First-principles data

When SrP₂O₆ (0 0 1) (P2₁/c) (terminated by Sr over O, from the bulk band edges) is calculated with HSE06, the ionization energy is 6.60 eV.
We ran r²SCAN on Al₃RuSc₂ (10-10) (P6₃/mmc) (terminated by Sc₂Al over 2 Al) and found that its outer atoms move out from slab middle (Al) is 0.04 Å and its outer atoms move out from slab middle (Sc) is -0.16 Å.